DFT results

1. a Σ9(114) grain boundary in Mo with its tight atom taken out: r²SCAN (our DFT code, on a learned potential's structure, mesh ang: 32) segregation energy normalized by the number of defects -3.08 eV, grain boundary energy 2.13 J m⁻²
2. Σ5(310) copper grain boundary with carbon segregated to interstitial site 1 and sulfur to the compressed substitutional site: r²SCAN (our DFT code, relaxing) segregation energy normalized by the number of defects -0.753 eV, grain boundary energy -0.234 J m⁻², grain-boundary free volume 1.29 angstrom
3. B dopant occupying Si site 2 in layer 3 of an amorphous Ti₀.₆₂(Si,Ge)0.38 contact to Si₀.₅Ge₀.₅ (2 Ge and 2 Si nearest neighbors, sample 1): r²SCAN V_doped − V_undoped -11.2 Å³, energy left over after taking out the dopant atom 4e-05 eV, magnitude of the volume change remaining once the dopant is removed 0.028 Å³
4. antimony dopant replacing silicon at site 1 of atomic plane 2 (coordinated by 4 Si) at the interface between silicon and amorphous Ti₀.₃₃Si₀.₆₇, sample 1: PET-MAD (a learned potential, unrelaxed) energy change on segregation from the bulk -0.085 eV
5. a Σ13(134) grain boundary in Cu with its tight atom taken out: r²SCAN segregation energy normalized by the number of defects -1.16 eV, grain boundary energy 0.966 J m⁻², grain-boundary free volume 0.294 angstrom, RA 0.1323 fΩ m²
6. Σ = 5 (310) molybdenum grain boundary modeled in a 3-fold cell with sulfur segregated to the tight substitutional site: PET-MAD (a learned potential) segregation energy normalized by the number of defects -0.51 eV, grain-boundary free volume 0.505 angstrom
7. O/Al(111) at +9% strain: BEEF-vdW (Quantum ESPRESSO, free layers: 2, layers: 4) energy of adsorption of oxygen at 1/4 ML surface coverage -4.23 eV, ΔWF at 1/4 ML coverage -0.16 eV
8. Σ5(210) boundary in Cu with co-segregated O (interstitial positions 1 and 2) and S (small-volume substitutional position): PET-MAD (a learned potential) segregation energy normalized by the number of defects -0.938 eV, grain boundary energy -2.19 J m⁻², grain-boundary free volume 3.39 angstrom
9. substitutional S at the Ge site with 5 Ti and 1 Ge neighbours (site 15) on the amorphous side of the a-Ti₀.₅₀(Si,Ge)0.50/Si₀.₅Ge₀.₅ interface (wide sample 7): HSE06 + SOC energy change on segregation from the bulk -3.33 eV, electron Schottky barrier shift Δφ_Bn -0.0367 eV
10. O on Mo–Tc–Mo(110) under -3% strain: PET-MAD (a learned potential) energy of adsorption of oxygen at 1/4 ML surface coverage -5.17 eV, differential O adsorption energy from 1/4 to 1/2 ML -4.80 eV, ΔE_ads(O, 1/2 → 1 ML) -4.26 eV, perpendicular O vibrational frequency at 1/4 ML 508 cm⁻¹
11. Si₀.₅Ge₀.₅ contacted by an amorphous Ti₀.₅₀(Si,Ge)0.50 film incorporating phosphorus on silicon site 9 (adjacent to 4 Ti, 1 Ge and 1 Si, sample 6): PET-MAD (a learned potential, unrelaxed) energy change on segregation from the bulk -0.916 eV
12. phosphorus dopant replacing silicon at site 1 of atomic plane 3 (coordinated by 4 Si) at the interface between silicon and amorphous Ti₀.₃₃Si₀.₆₇, sample 2: PET-MAD (a learned potential, unrelaxed) energy change on segregation from the bulk -0.199 eV